Calculated properties

When Mn<sub>3</sub>Fe<sub>3</sub>Si<sub>2</sub> (R3m, rhombohedral) is calculated with DFT-r2SCAN, the Mn root mean square displacement (1D RMSD) at 298 K is 0.078 Å, the Fe root mean square displacement (1D RMSD) at 298 K is 0.078 Å and the Si root mean square displacement (1D RMSD) at 298 K is 0.085 Å.

When Dy2S3 (Pnma) is calculated with DFT-r2SCAN, the Dy root mean square displacement (1D RMSD) at 298 K is 0.078 Å and the S root mean square displacement (1D RMSD) at 298 K is 0.081 Å.

We ran r2SCAN+U on Ca<sub>2</sub>VO<sub>3</sub> (P-3m1, trigonal) and found that its Ca root mean square displacement (1D RMSD) at 298 K is 0.066 Å, its V root mean square displacement (1D RMSD) at 298 K is 0.062 Å and its O root mean square displacement (1D RMSD) at 298 K is 0.071 Å.

We ran DFT-r2SCAN on LiAlSiO<sub>4</sub>·H<sub>2</sub>O (Pna2<sub>1</sub>, orthorhombic) and found that its Li root mean square displacement (1D RMSD) at 298 K is 0.115 Å, its Al root mean square displacement (1D RMSD) at 298 K is 0.074 Å, its H root mean square displacement (1D RMSD) at 298 K is 0.256 Å, its Si root mean square displacement (1D RMSD) at 298 K is 0.073 Å and its O root mean square displacement (1D RMSD) at 298 K is 0.113 Å.

When SrAs (P-62m, hexagonal) is calculated with r2SCAN+rVV10, the Sr root mean square displacement (1D RMSD) at 298 K is 0.097 Å and the As root mean square displacement (1D RMSD) at 298 K is 0.098 Å.

When Ba<sub>3</sub>CaMo<sub>2</sub>O<sub>9</sub> (C2, monoclinic) is calculated with r2SCAN+U, the Ba root mean square displacement (1D RMSD) at 298 K is 0.088 Å, the Ca root mean square displacement (1D RMSD) at 298 K is 0.066 Å, the Mo root mean square displacement (1D RMSD) at 298 K is 0.058 Å and the O root mean square displacement (1D RMSD) at 298 K is 0.103 Å.

When Co<sub>23</sub>B<sub>6</sub> (Fm-3m, cubic) is calculated with DFT-r2SCAN, the Co root mean square displacement (1D RMSD) at 298 K is 0.069 Å and the B root mean square displacement (1D RMSD) at 298 K is 0.074 Å.

When CuZnPdO<sub>4</sub> (Imma, orthorhombic) is calculated with DFT-r2SCAN, the Cu root mean square displacement (1D RMSD) at 298 K is 0.075 Å, the Zn root mean square displacement (1D RMSD) at 298 K is 0.078 Å, the Pd root mean square displacement (1D RMSD) at 298 K is 0.057 Å and the O root mean square displacement (1D RMSD) at 298 K is 0.076 Å.

When mullite-type BiMn<sub>2</sub>O<sub>5</sub> is calculated with r2SCAN+U, the Bi root mean square displacement (1D RMSD) at 298 K is 0.071 Å, the Mn root mean square displacement (1D RMSD) at 298 K is 0.061 Å and the O root mean square displacement (1D RMSD) at 298 K is 0.078 Å.

We ran r2SCAN+rVV10 on CsSCN (Pnma, orthorhombic) and found that its Cs root mean square displacement (1D RMSD) at 298 K is 0.186 Å, its C root mean square displacement (1D RMSD) at 298 K is 0.175 Å, its N root mean square displacement (1D RMSD) at 298 K is 0.203 Å and its S root mean square displacement (1D RMSD) at 298 K is 0.203 Å.

When Ti5Si4 (Pnma) is calculated with DFT-r2SCAN, the Ti root mean square displacement (1D RMSD) at 298 K is 0.063 Å and the Si root mean square displacement (1D RMSD) at 298 K is 0.066 Å.

When RuTa<sub>2</sub>O<sub>7</sub>F (Cmmm, orthorhombic) is calculated with DFT-r2SCAN, the Ru root mean square displacement (1D RMSD) at 298 K is 0.054 Å, the Ta root mean square displacement (1D RMSD) at 298 K is 0.052 Å, the O root mean square displacement (1D RMSD) at 298 K is 0.082 Å and the F root mean square displacement (1D RMSD) at 298 K is 0.094 Å.